compound, space group, functional, iron electric field gradient (V_zz) [×10²¹ V/m²], EFG asymmetry (Fe), gallium electric field gradient (V_zz) [×10²¹ V/m²], EFG asymmetry (Ga), magnitude of e²qQ/h at the Ga site [MHz], highest ν_NQR(Ga) [MHz]
Zr8FeGa2, C2/m, r²SCAN, 8.45, 0.02, 4.94, 0.54, 20.4, 10.7